{"compound": "PtAl₂", "space_group": "Fm-3m", "system": "(100)-oriented surface, outer planes as cut: Pt/Al2/Pt/Al2 at depths of 0.0/1.5/3.0/4.4 Å", "method": "rev-vdW-DF2", "remark": "not checked against measurements", "WF [eV]": 4.67}
{"compound": "first transition state in the aqueous cleavage of the Si-C bond of Si(OH)F2-CH2SiH3 (a cluster model of SiC or SiCO) by OH⁻", "system": "3 further explicit waters, etchant at 1 mol/L, associative path; at this point: Si-O forms and 2 H transfers", "method": "ωB97M-V/SMD//B3LYP-D4", "Wiberg bond order between the central Si and the leaving C": 0.77, "IAO charge on the central Si atom [e]": 1.89, "q_IAO(leaving C) [e]": -1.13, "forming-bond Si–O Wiberg index": 0.26}
{"compound": "amorphous SiO₂ with a surface OH density of 4.1 nm⁻²", "system": "band of the Si-O stretch of OH bonded to Si (mixed with the motion of the slab's own bonds; the lower in wavenumber of 2 such; one mode per cell) at the reacting site before the step O-H* + Si(nPr)Cl3 → O-Si(nPr)Cl2* + HCl, lateral cell size 1.5 nm²", "method": "PBEsol", "remark": "not checked against measurements; one small patch, and a learned potential made the glass; less sure, as it couples to atoms that were held; rough, from few k-points", "IR intensity per cell summed over both in-plane directions [km/mol]": 77}
{"compound": "polar orthorhombic Hf₀.₅Zr₀.₅O₂ (space group 29) with cation-site Lu at 6.25% and compensating O vacancies on 1.56% of the O sublattice", "system": "(001) thin film under -2% biaxial strain, one quasirandom Hf₁₅Zr₁₅Lu₂O₆₃ supercell", "method": "LDA", "remark": "not checked against measurements", "a [Å]": 5.097, "unit-cell edge b [Å]": 4.907, "unit-cell parameter c [Å]": 5.111}
{"compound": "Ru₂Al₃", "space_group": "I4/mmm", "method": "r²SCAN + SOC", "remark": "not checked against measurements", "(ħω_p,a)² [eV²]": 23.7, "squared Drude plasma frequency (ħω_p)² along c [eV²]": 8.65}
{"compound": "WI adsorbed on Si-terminated tetragonal WSi2(112)", "method": "rev-vdW-DF2", "Bader net charge Q_ads [e]": -0.06, "work function change upon adsorption at one adsorbate per 1.24 nm² [eV]": 0.09, "highest harmonic wavenumber of the adsorbate [1/cm]": 214}
{"compound": "polar orthorhombic ZrO₂ (space group 29) with cation-site Mg at 3.12% and compensating O vacancies on 1.56% of the O sublattice", "system": "(111)-oriented film at +1% epitaxial strain, biaxial, one Zr₃₁MgO₆₃ special quasirandom structure, uniform switching in which polar layers become spacers and vice versa", "method": "LDA", "remark": "the same calculation in r2SCAN+rVV10 missed its lab check; real films switch at far lower fields", "Ec (intrinsic, max. path slope, forward) [MV/cm]": 8.5, "backward intrinsic coercive field (maximum-slope estimate from the switching path) [MV/cm]": 6.6}
{"compound": "aqueous conversion of [Ru(C3H6NO2)(H2O)4]²⁺ (octahedral, doublet, ligand bound by 1 amine N and 1 carboxyl O) to [Ru(C3H7NO2)(OH)(H2O)4]²⁺ (octahedral, doublet, ligand bound by 1 carboxyl O, protonated at amine N)", "system": "balanced by liquid water; ligand, in any protonation state: L-alaninate", "method": "PBE0-D3(BJ)/SMD//B3LYP-D4 with no outer waters", "remark": "not checked against measurements", "ΔG° at 25 °C [kJ mol⁻¹]": 25.2}